Computed values

Pb2SnGeTe4 (space group P4/mmm, No. 123) by r2SCAN+rVV10 -> formation energy -0.27 eV/atom
K3Os2O7 (space group I4/mmm, No. 139) by r2SCAN meta-GGA -> largest atomic moment 0.71 μB, magnetisation 0.00 T, size of the spin polarisation at Fermi level 0.0 %, lead of parallel spins over the best other order -107 meV per magnetic atom